Computed values

| compound | symmetry | theory | remark | volume per atom [Å³/atom] |
|---|---|---|---|---|
| Ni4Au2Ag3 | C2/m | HSE06 hybrid DFT | doubtful | 15.3 |